[HSE06+D3] BiScTe3 (space group No. 160): calculated smallest direct band-gap energy E_g,dir = 1.19 eV, volumetric mass density = 7.08 g/cm³, energy relative to the most stable decomposition products = 22 meV/atom
[r2SCAN] Cu8Ga (space group No. 139): twice the first moment of the Eliashberg function α²F(ω) in r2SCAN = 68 meV², logarithmically averaged phonon energy ħω_log = 16.2 meV
[r2SCAN] Co2Ga3 (space group No. 164): volumetric mass density = 8.06 g/cm³, energy relative to the most stable decomposition products = 33 meV/atom, cohesive energy = 3.74 eV/atom, DOS(E_F) = 0.62 per eV per atom
[a model fitted to full electron-phonon transport (PBEsol, on bands fitted to HSE06's, with spin-orbit coupling)] NaLiAs2S4 (space group No. 1): maximum p-type power factor (direction-averaged, from a model fitted to full matrix elements) = 7.0 μW/(cm K²)
[r2SCAN] In2Ga3As3S3 (space group Pmm2), (121) surface: E_surf = 0.65 J/m2
[DD-RSH-CAM with spin-orbit coupling] Sb2Se2S (space group Pnma): calculated DD-RSH-CAM minimum direct gap minus fundamental gap = 0.09 eV
[r2SCAN] LaBi5O9 (space group No. 8): optical dielectric constant calculated with r2SCAN = 5.90
[r2SCAN] Hf8C3N2 (space group No. 166): volumetric mass density = 12.93 g/cm³, energy relative to the most stable decomposition products = -1 meV/atom, cohesive energy = 7.57 eV/atom, DOS(E_F) = 0.37 per eV per atom